Computed values

PtNi2CuAl4 [P4mm], (110) surface, 8.2 Å film / DFT (PBEsol) / DOS near E_F (about ±0.2 eV): 0.453 states/eV per atom
ZrCo₃B₂ [R3̄m, No. 166], Y-for-Zr substitution (YZr) (site 1 of 2), 1 out of 6 / DFT (PBEsol) / DOS near E_F (about ±0.4 eV): 0.594 states/eV per atom